First-principles data

MgC2 (P42/mnm), Mo substituting for Mg, 1 in 16 / HSE06 (remark: doubtful: it includes the strain energy of another functional's geometry) / substitution energy 1.94 eV
Y2NO (R-3m, rhombohedral), substitutional chlorine on the nitrogen site, 1 in 7 / PBEsol / substitution energy 2.54 eV
NdNi2P2 (I4/mmm, tetragonal), substitutional calcium on the neodymium site, 1 in 5 / SevenNet-l3i5 (machine-learned potential) / substitution energy 0.65 eV
Ba2OsBiO6 (R-3), S substituting for O, 1 in 18 / r2SCAN+D3(BJ) (remark: not the ground state; doubtful: it includes the strain energy of another functional's geometry) / substitution energy 2.44 eV
Ag3AuSe2 (R32, rhombohedral), substitutional cadmium on the gold site, 1 in 4 / PBEsol / substitution energy 0.21 eV
Rb4KF5 (I4/m, tetragonal), substitutional strontium on the rubidium site, 1 in 12 / HSE06 (remark: doubtful: it includes the strain energy of another functional's geometry) / substitution energy 0.32 eV
YRh4Ge2 (P4_2/mnm, tetragonal), substitutional platinum on the rhodium site, 1 in 16 / HSE06 (remark: doubtful: it includes the strain energy of another functional's geometry) / substitution energy -0.19 eV
Ga7AlAs8 (Cmm2), Ge substituting for As (site 1 of 4), 1 in 16 / PBEsol (remark: doubtful) / substitution energy 1.04 eV
NbSe2 (P6_3/mmc, hexagonal), substitutional tin on the niobium site (site 2 of 2), 1 in 12 / r2SCAN+rVV10 (remark: doubtful: it includes the strain energy of another functional's geometry) / substitution energy 3.57 eV
NiGaF6 (R-3), Cd substituting for Ga, 1 in 4 / PBEsol (remark: doubtful) / substitution energy 2.90 eV
Sc2CS (P6_3/mmc, hexagonal), substitutional antimony on the sulfur site, 1 in 8 / LDA (remark: doubtful: it includes the strain energy of another functional's geometry) / substitution energy 4.38 eV
hP12-WB2 (P63/mmc), F substituting for B (site 3 of 3), 1 in 32 / HSE06 / substitution energy 2.04 eV
Cs2AuBi (Cmcm, orthorhombic), substitutional phosphorus on the bismuth site, 1 in 8 / LDA (remark: doubtful: it includes the strain energy of another functional's geometry) / substitution energy -0.16 eV
HfZrTi2Se8, substitutional bromine on the selenium site (next to 2 Ti and 1 Zr) in a sheet, 1 in 32 / HSE06 (remark: doubtful: it includes the strain energy of another functional's geometry) / substitution energy -0.19 eV
chalcopyrite ZnGeAs2 (I-42d), Na substituting for Zn, 1 in 8 / PBEsol / substitution energy 1.36 eV
Ga3Al3PAs5 (P1, triclinic), substitutional sulfur on the arsenic site (site 2 of 5), 1 in 10 / r2SCAN (remark: doubtful) / substitution energy 0.34 eV
tetragonal perovskite BaTiO3, substitutional strontium on the barium site, 1 in 8 / mBEEF (remark: doubtful: it includes the strain energy of another functional's geometry) / substitution energy -0.15 eV
La7RuPt4 (Cm), Au substituting for Pt (site 4 of 4), 1 in 12 / r2SCAN / substitution energy 0.92 eV
Ga2Al4N3As3 (P3m1), Hg substituting for Al (next to 4 As), 1 in 12 / r2SCAN+SOC / substitution energy 1.73 eV
Mg3SnSe4 (I-42m, tetragonal), substitutional lead on the tin site, 1 in 5 / PET-MAD-S 1.6+D3(BJ) (machine-learned potential) / substitution energy -0.65 eV
Ba2ZrRuO6 (I4/mmm), H substituting for O, 1 in 18 / HSE06 / substitution energy 2.72 eV
InAl5N3P3 (P3m1, trigonal), substitutional antimony on the phosphorus site (next to 3 Al and 1 In), 1 in 12 / PBEsol / substitution energy 1.86 eV
MgCu2SiSe4 (Pmn21), Ag substituting for Si, 1 in 4 / HSE06 (remark: doubtful: it includes the strain energy of another functional's geometry) / substitution energy 3.73 eV
Ba2Pd6BAs (R-3m), F substituting for B, 1 in 4 / r2SCAN+D3(BJ)-ATM (remark: doubtful: it includes the strain energy of another functional's geometry) / substitution energy -2.05 eV